Na2Ca3Ta2O9 in R32 by HSE => electronic permittivity 3.18, refractive index 1.78, birefringence 0.057, reflectance below the gap 0.079, electronic polarisability 22.5 Å³ per formula unit
CaO<sub>2</sub> in C2/c by r²SCAN => rms displacement along one axis at 298 K (Ca) 0.077 Å, rms displacement along one axis at 298 K (O) 0.086 Å
ordered SrSe<sub>0.8</sub>S<sub>0.2</sub> in I4/mmm by r2SCAN+rVV10 => rms displacement along one axis at 0 K (Sr) 0.043 Å, rms displacement along one axis at 0 K (Se) 0.043 Å, rms displacement along one axis at 0 K (S) 0.056 Å
Sr<sub>4</sub>N<sub>2</sub>Se in Cmcm by r²SCAN => mean phonon frequency (Sr) 123 cm-1, mean phonon frequency (N) 292 cm-1, mean phonon frequency (Se) 119 cm-1
Er<sub>2</sub>Na<sub>2</sub>B<sub>2</sub>TeO<sub>10</sub> in P2<sub>1</sub>/c, 600 K by r²SCAN => cubic forces at classical thermal displacements percent of harmonic 20, four phonon percent of heat carrying phonons scattering 16, tunnelling percent of conductivity 26
Rh<sub>2</sub>ZrHfSb<sub>2</sub> in R3m, 300 K by r²SCAN => cubic forces at classical thermal displacements percent of harmonic 13, four phonon percent of heat carrying phonons scattering 4, tunnelling percent of conductivity 0.00
MnSn<sub>2</sub>B<sub>2</sub>O<sub>6</sub> in C2/m, 300 K by r2SCAN+U+rVV10 => median free path (heat carriers) 25 nm, median speed (heat carriers) 2.0 km/s, median lifetime (heat carriers) 12 ps
Al<sub>6</sub>MgO<sub>10</sub> in Cm by r²SCAN => elastic constant (C44) 94.6 GPa, elastic constant (C55) 91.6 GPa, elastic constant (C66) 135 GPa, elastic constant (C15) 36.9 GPa, elastic constant (C25) -39.7 GPa, elastic constant (C35) -4.7 GPa